{"formula": "silver in place of an titanium atom in amorphous Ti38B25N37", "case": "sample mean, one value per site", "xc": "r2SCAN meta-GGA", "remark": "a learned potential made the glass", "electrons lost by Ag according to Bader charge analysis [e]": 0.23, "Bader volume of Ag [Å^3]": 16.9, "atomic magnetic moment of Ag [μ_B]": 0.0, "first-neighbour distance of the Ag atom [Å]": 2.17}